DFT results

1. monoclinic Cl6 Te3 Zr1 (P2): HSE06+D3 calculated minimum direct band gap 2.17 eV, density 3.96 g cm⁻³, decomposition energy (negative if stable) 51 meV atom⁻¹
2. Mg3(PO4)2 (R3): r²SCAN calculated minimum direct band gap 5.25 eV
3. triclinic neodymium dititanate (P-1): HSE06 (remark: 4f levels left out) calculated minimum direct band gap 4.61 eV
4. hexagonal Ba1 Bi1 Li1 (P-6m2): HSE06 calculated minimum direct band gap 0.88 eV